At the r2SCAN level, Cu2SrAs2 in I4/mmm shows a net magnetic moment of 0.00 μB per atom.
According to r2SCAN+U, RhNiSr3O6 in R-3c has a net magnetic moment of 0.09 μB per atom.
According to r2SCAN, ThBi2SbO4F5 in P2_1/m has a net magnetic moment of 0.00 μB per atom.
At the r2SCAN level, La5Ni24Rh2Ir6 in P6/mmm shows a net magnetic moment of 0.46 μB per atom.